When AlMe2(OiPr) adsorbed on bare cubic TaN(100), distorted (coverage 0.65 per nm², intact) is calculated with rev-vdW-DF2 (remark: the thin slab distorts; the surface is metastable, as it has a lower form), the shortest O-Ta bond length between adsorbate and surface is 2.15 Å.